Calculated properties

compound	method	result
P63/mmc Cd(0001) on P-1 CaGe2O5(10-1)	r²SCAN+rVV10	shortest nearest-neighbour distance across the interface 2.22 Å; dipole-induced potential shift at the interface -2.69 eV
hexagonal YGa<sub>2</sub>(10-11)/cubic CaSe(100)	r²SCAN+rVV10	shortest nearest-neighbour distance across the interface 2.65 Å; dipole-induced potential shift at the interface 1.20 eV
orthorhombic Ni<sub>3</sub>B(010)/rhombohedral MgAl<sub>2</sub>Se<sub>4</sub>(0001)	r²SCAN+rVV10	shortest nearest-neighbour distance across the interface 2.27 Å; dipole-induced potential shift at the interface 0.62 eV
tetragonal Nb<sub>5</sub>Se<sub>4</sub>(110)/cubic In<sub>2</sub>O<sub>3</sub>(110)	r²SCAN+rVV10	shortest nearest-neighbour distance across the interface 2.10 Å; dipole-induced potential shift at the interface -0.59 eV
cubic Cs<sub>2</sub>TeBr<sub>6</sub>(100)/sulvanite-type Cu<sub>3</sub>VSe<sub>4</sub>(100)	r²SCAN+rVV10	shortest nearest-neighbour distance across the interface 2.32 Å
orthorhombic VB(010)/trigonal CaMg<sub>2</sub>Sb<sub>2</sub>(10-11)	r²SCAN+rVV10	shortest nearest-neighbour distance across the interface 2.50 Å; dipole-induced potential shift at the interface 1.00 eV
tetragonal Ba<sub>2</sub>Nb<sub>5</sub>O<sub>9</sub>(001)/rhombohedral BaTiO<sub>3</sub>(11-20)	r²SCAN+rVV10	shortest nearest-neighbour distance across the interface 2.03 Å; dipole-induced potential shift at the interface -0.67 eV
orthorhombic Cr<sub>3</sub>C<sub>2</sub>(001)/monoclinic La<sub>2</sub>Si<sub>2</sub>O<sub>7</sub>(001)	r²SCAN+rVV10	shortest nearest-neighbour distance across the interface 1.91 Å; dipole-induced potential shift at the interface 1.37 eV
bcc Nb(110)/rhombohedral B<sub>6</sub>As(01-12)	r²SCAN+rVV10	shortest nearest-neighbour distance across the interface 2.26 Å; dipole-induced potential shift at the interface 0.37 eV
ε-GaSe(0001)/cubic Si(111)	r²SCAN+rVV10	shortest nearest-neighbour distance across the interface 3.39 Å
P6/mmm HfB2(11-20) on Pca21 HfO2(100)	r²SCAN+rVV10	shortest nearest-neighbour distance across the interface 2.00 Å; dipole-induced potential shift at the interface -0.50 eV
tetragonal WSi<sub>2</sub>(001)/orthorhombic CaSO<sub>4</sub>(010)	r²SCAN+rVV10	shortest nearest-neighbour distance across the interface 1.97 Å; dipole-induced potential shift at the interface 1.22 eV
δ-Ni<sub>2</sub>Si(100)/cubic Y<sub>2</sub>Ti<sub>2</sub>O<sub>7</sub>(100)	r²SCAN+rVV10	shortest nearest-neighbour distance across the interface 1.66 Å; dipole-induced potential shift at the interface 0.85 eV
orthorhombic NiGe(001)/cubic CaO(100)	r²SCAN+rVV10	shortest nearest-neighbour distance across the interface 1.92 Å; dipole-induced potential shift at the interface 2.52 eV
rutile RuO<sub>2</sub>(101)/orthorhombic BaMgF<sub>4</sub>(010)	r²SCAN+rVV10	shortest nearest-neighbour distance across the interface 2.27 Å; dipole-induced potential shift at the interface 0.30 eV
Fm-3m ThSe(100) on Fm-3m K2S(110)	r²SCAN+rVV10	shortest nearest-neighbour distance across the interface 2.93 Å; dipole-induced potential shift at the interface 1.37 eV